First-principles data

crystal & symmetry & functional & result \\
\hline
silver plumbite & C2/c, #15 & r2SCAN meta-GGA & mean Bader charge (Ag) 0.48 e; mean Bader charge (Pb) 1.28 e; mean Bader charge (O) -1.11 e \\
Ga1 Nb1 Pt1 & P6$_3$/mmc, #194 & r2SCAN meta-GGA & permittivity at 633 nm (ε1) -0.84; permittivity at 633 nm (ε2) 18 \\
Ca1 Cu1 F6 Pd1 & P4$_2$nm, #102 & r2SCAN meta-GGA & gap slope with pressure -5.0 meV/GPa; calculated gap slope with log volume 0.48 eV; calculated least direct gap slope with log volume 0.19 eV; log moment slope with log volume 0.10; hydrostatic bulk modulus 96.3 GPa \\
Ca2 Ce1 N4 Ta1 & P2/m, #10 & r2SCAN meta-GGA & volume 13.8 Å³/atom \\